V2Ru (Cmcm) by MACE-MPA-0 (machine-learned potential) -> mean atomic volume 13.5 A^3/atom